We ran r²SCAN on an added Pd atom in a-NbN (relaxed from the largest voids, mean over sites) (remark: a learned potential made the glass) and found that its Bader charge of Pd (at rest) is -0.38 e, its Bader volume of Pd (at rest) is 18.3 Å³, its magnetic moment of Pd (at rest) is 0 μB and its distance from Pd to its nearest atom (at rest) is 2.17 Å.